{"formula": "RbKAgP", "sg": "P2₁/m", "case": "neutral point defect Liᵢ, vs. pure elements, 32 atoms/cell", "xc": "LDA", "remark": "doubtful: it includes the strain energy of another functional's geometry", "ΔEf [eV]": 1.04}
{"formula": "TaNb3Co8", "sg": "P3m1", "case": "neutral Co vacancy (site 2 of 4), 36-atom cell, from the pure elements", "xc": "PET-OMat-S (machine-learned potential)", "ΔEf [eV]": 1.91}
{"formula": "PbSe", "sg": "P-3m1", "case": "neutral point defect V_Pb, 36-atom supercell, Pb-rich conditions", "xc": "mBEEF", "remark": "doubtful: it includes the strain energy of another functional's geometry", "ΔEf [eV]": 1.17}
{"formula": "ScHfZr2", "sg": "P4/mmm", "case": "neutral Zr-on-Hf antisite, 32-atom cell, from the pure elements", "xc": "r2SCAN", "ΔEf [eV]": -0.08}
{"formula": "Sc6Sb5Se", "sg": "C2/m", "case": "neutral Sc vacancy (site 1 of 2), 36-atom cell, from the pure elements", "xc": "MACE-MPA-0 (machine-learned potential)", "ΔEf [eV]": 2.59}
{"formula": "Mn₂PtNi₅", "sg": "Pbam", "case": "neutral point defect V_Pt, vs. pure elements, 32 atoms/cell", "xc": "WC", "remark": "doubtful: it includes the strain energy of another functional's geometry", "ΔEf [eV]": 2.85}
{"formula": "TaW₃SSe₇", "sg": "Cm", "case": "neutral point defect V_W (next to 2 S and 4 Se), vs. pure elements, 24 atoms/cell", "xc": "PET-OMAD-S (machine-learned potential)", "remark": "doubtful: it includes the strain energy of another functional's geometry", "ΔEf [eV]": 5.06}
{"formula": "Hf4ZnInC2", "sg": "P-6m2", "case": "neutral Hf-on-Zn antisite, 32-atom cell, from the pure elements", "xc": "HSE06", "remark": "doubtful: it includes the strain energy of another functional's geometry", "ΔEf [eV]": 0.65}
{"formula": "Ag₂Cu", "sg": "P4/mmm", "case": "neutral point defect Nᵢ, 24-atom supercell, Ag-rich conditions", "xc": "HSE06", "remark": "doubtful: it includes the strain energy of another functional's geometry", "ΔEf [eV]": 2.65}
{"formula": "Hf₂Ge", "sg": "P-62m", "case": "neutral point defect V_Ge (site 2 of 2), 27-atom supercell, Ge-rich conditions", "xc": "PBEsol", "ΔEf [eV]": 4.07}
{"formula": "BaCdOPo", "sg": "P63mc", "case": "neutral Ba interstitial, 32-atom cell, from the pure elements", "xc": "PBEsol", "remark": "doubtful", "ΔEf [eV]": 1.60}
{"formula": "SmNi₃Ge₃", "sg": "I4/mmm", "case": "neutral point defect V_Ge (4-fold site), vs. pure elements, 28 atoms/cell", "xc": "MACE-MPA-0 (machine-learned potential)", "ΔEf [eV]": 1.79}
{"formula": "B1 LaSb", "case": "neutral point defect Hᵢ, 32-atom supercell, Sb-rich conditions", "xc": "PBEsol", "ΔEf [eV]": 0.51}
{"formula": "Nb₂MoAl₃N₆", "sg": "P3m1", "case": "neutral point defect Nb_Al (site 1 of 3), vs. pure elements, 48 atoms/cell", "xc": "PET-OMat-S (machine-learned potential)", "ΔEf [eV]": 1.29}
{"formula": "Nb₅WC₃N₃", "sg": "P3m1", "case": "neutral point defect V_C (site 1 of 3), vs. pure elements, 48 atoms/cell", "xc": "r2SCAN+SOC", "ΔEf [eV]": 1.32}
{"formula": "ordered Ba₀.₁₂₅Sr₀.₈₇₅TiO₃", "sg": "Pm-3m", "case": "neutral point defect V_O (site 2 of 2), vs. pure elements, 40 atoms/cell", "xc": "PBEsol", "remark": "doubtful: the cells may be in different spin or electronic states, so their differences needn't come from the stated change", "ΔEf [eV]": 5.31}
{"formula": "VPd4Ni3Ge4", "sg": "Amm2", "case": "neutral Pd vacancy (next to 5 Ge, 3 Ni, 4 Pd and 1 V), 36-atom cell, from the pure elements", "xc": "PBEsol", "ΔEf [eV]": 1.40}
{"formula": "HfZrCN", "sg": "P4mm", "case": "neutral point defect V_Hf (next to 4 C and 2 N), vs. pure elements, 48 atoms/cell", "xc": "HSE06", "remark": "doubtful: it includes the strain energy of another functional's geometry", "ΔEf [eV]": 6.19}
{"formula": "LiMnSb", "sg": "P4/nmm", "case": "neutral point defect Sb_Mn, vs. pure elements, 24 atoms/cell", "xc": "PET-OMat-S (machine-learned potential)", "ΔEf [eV]": 0.55}
{"formula": "RuI₃", "sg": "P-31m", "case": "neutral point defect V_I, 24-atom supercell, I-rich conditions", "xc": "PET-OMat-S (machine-learned potential)", "remark": "doubtful: it includes the strain energy of another functional's geometry", "ΔEf [eV]": 1.82}
{"formula": "ordered In₀.₇₅Al₀.₂₅P₀.₅As₀.₅", "sg": "C2", "case": "neutral point defect P_In (site 2 of 2), vs. pure elements, 32 atoms/cell", "xc": "PET-OMat-S (machine-learned potential)", "ΔEf [eV]": 2.00}
{"formula": "MgPd₅Ga", "sg": "P4/mmm", "case": "neutral point defect V_Pd (11-fold site), vs. pure elements, 28 atoms/cell", "xc": "mBEEF", "remark": "doubtful: it includes the strain energy of another functional's geometry", "ΔEf [eV]": 1.19}
{"formula": "Hf2Co12Si7", "sg": "P-6", "case": "neutral Co vacancy (9-fold site), 42-atom cell, from the pure elements", "xc": "MACE-MPA-0+D3(BJ) (machine-learned potential)", "ΔEf [eV]": 2.23}
{"formula": "Sn₅Se₄", "sg": "P2₁/c", "case": "neutral point defect V_Se (site 1 of 2), 36-atom supercell, Sn-rich conditions", "xc": "PET-OMat-S (machine-learned potential)", "ΔEf [eV]": 0.63}